Ti2RuB2 [P4/mbm] by r2SCAN meta-GGA => lightness (L*) 79, color coordinate a* 1, colour coordinate b* -1, C* 1
Ga5Cu3Ca2 [P-4m2] by r2SCAN meta-GGA => lightness (L*) 84, color coordinate a* 1, colour coordinate b* 1, C* 1
NiCo2Sb6 [P-31m] by r2SCAN meta-GGA => lightness (L*) 83, color coordinate a* 1, colour coordinate b* -1, C* 1
AlZrPt2 [Pnma] by r2SCAN meta-GGA => lightness (L*) 77, color coordinate a* 2, colour coordinate b* 2, C* 2
Ca2ScIn3 [Cmmm] by r2SCAN meta-GGA => lightness (L*) 82, color coordinate a* -2, colour coordinate b* 1, C* 2
MnCo8S8 [Fm-3m] by r2SCAN meta-GGA => lightness (L*) 79, color coordinate a* 1, colour coordinate b* 0.00, C* 1
ScLaSi [P4/nmm] by r2SCAN meta-GGA => lightness (L*) 76, color coordinate a* -2, colour coordinate b* 1, C* 2
SnInO2 [R-3m] by r2SCAN meta-GGA => lightness (L*) 82, color coordinate a* -1, colour coordinate b* 15, C* 15
LaNiPtAl5 [Imm2] by r2SCAN meta-GGA => lightness (L*) 80, color coordinate a* -3, colour coordinate b* 1, C* 3
InAu2Mg [Fm-3m] by r2SCAN meta-GGA => lightness (L*) 94, color coordinate a* -1, colour coordinate b* 2, C* 2
ZnPt4Pd3 [C2/m] by r2SCAN meta-GGA => lightness (L*) 87, color coordinate a* 0.00, colour coordinate b* 5, C* 5
Ga6Au8Ag [R-3] by r2SCAN meta-GGA => lightness (L*) 89, color coordinate a* 2, colour coordinate b* 3, C* 4
CaC6 [P63/mmc] by r2SCAN meta-GGA => lightness (L*) 86, color coordinate a* -2, colour coordinate b* 8, C* 9
Bi2PtPd8 [Immm] by r2SCAN meta-GGA => lightness (L*) 84, color coordinate a* 1, colour coordinate b* 3, C* 3
ZnIrCaSi2 [I-4m2] by r2SCAN meta-GGA => lightness (L*) 71, color coordinate a* 5, colour coordinate b* 1, C* 5
La3Ag4Sn2 [C2/m] by r2SCAN meta-GGA => lightness (L*) 77, color coordinate a* -3, colour coordinate b* 9, C* 10